DFT results

When Bi4PO4Br (C2/m) is calculated with HSE06 hybrid DFT, the computed smallest direct gap is 1.003 eV. We ran DFT-LDA on Zn3O2S (Imm2) (remark: doubtful) and found that its hole mass (harmonic mean over directions) is 0.345 m_e.